Computed values

Formula	Space group	Case	Theory	Result
orthorhombic Y2ZnTe	Cmcm, no. 63	-	DFT-r2SCAN	net transport spin polarization along the majority-spin direction 13 %; minimum plasma energy ħω_p over all directions 1.70 eV; maximum plasma frequency over all directions 3.29 eV; resistivity–mean free path product 23.8 10⁻¹⁶ Ω m²; (ρλ)_min (best transport axis) 17.2 10⁻¹⁶ Ω m²; ρ0λ along the worst transport axis 54.0 10⁻¹⁶ Ω m²
SrTiV3O10	P-1	double counting: following, bands: r2scan, kelvin: 600, wavelength: 633	r2SCAN+DMFT at 600 K with no U on the anions, paramagnetic, at long wavelengths	long-wavelength refractive index from DMFT 2.369
spinel LiCrGeO4	Imma, no. 74	temperature: 300	Boltzmann equation in PET-OMat, on a structure that the potential relaxed and DFT didn't	average phonon linewidth as a percentage of frequency at room temperature from a BTE calculation with a machine learning potential (MLP) 1.00 %; off-diagonal share of the lattice thermal conductivity at room temperature in an MLIP-based BTE calculation 2.00 %; 4ph share of the total scattering rate of heat-carrying phonons at room temperature (phonon BTE with an ML potential) 2.0 %; phonon mean-free-path at a normalised accumulated thermal conductivity of 0.5 at room temperature (Peierls–Boltzmann equation, ML interatomic potential) 86.3 nm
orthorhombic Ca3ZnAl (010)	Cmcm, no. 63	-	r2SCAN+rVV10	workfunction 2.94 eV